crystal & symmetry & system & theory & remark & result \\
\hline
h-boron nitride & No. 194 & nearest-neighbor Si$_{\mathrm{B}}$–H$_{\mathrm{i}}$ pair, at the measured lattice, charge +1, spin 1/2, about Cs symmetry, nucleus: N with 3 B at 1.44 to 1.45 Å, 3.63 Å from the atom with the most spin, mean of 2 alike & PBEsol on HSE06 geometries & this charge is never the stable one & a$_{iso}$(¹⁴N) 2.30 MHz; ¹⁴N dipolar HFCC A$_{dip}$ (A∥ = A$_{iso}$ + 2A_dip) 0.47 MHz; quadrupolar coupling constant C$_{Q}$ for nitrogen-14 0.21 MHz; Voronoi spin population of the atom 0.011 electrons \\
wurtzite AlN & P63mc & Mg on Al's site next to Mg on Al's site, charge +1, spin 3/2, about C1 symmetry, nucleus: N with 3 Al at 1.90 to 1.94 Å and 1 Mg at 2.13 Å, 3.46 Å from the atom with the most spin & PBEsol on HSE06 geometries & not a gapped ground state in this method & a$_{iso}$(¹⁴N) 2.74 MHz; ¹⁴N dipolar HFCC A$_{dip}$ (A∥ = A$_{iso}$ + 2A_dip) 5.95 MHz; quadrupolar coupling constant C$_{Q}$ for nitrogen-14 2.75 MHz; Voronoi spin population of the atom 0.406 electrons \\
wurtzite GaN & P63mc & Ca on Ga's site next to Sc on Ga's site, charge +1, spin 1, about Cs symmetry, nucleus: N with 4 Ga at 1.93 to 1.96 Å, 2.89 Å from the atom with the most spin, mean of 2 alike & HSE06 hybrid DFT & - & a$_{iso}$(¹⁴N) 1.99 MHz; ¹⁴N dipolar HFCC A$_{dip}$ (A∥ = A$_{iso}$ + 2A_dip) 1.90 MHz; quadrupolar coupling constant C$_{Q}$ for nitrogen-14 0.32 MHz; EFG asymmetry (V$_{xx}$ − V$_{yy}$)/V$_{zz}$ 0.46; Voronoi spin population of the atom 0.067 electrons; s-projected spin magnetization within the atom's PAW sphere 0.002 electrons \\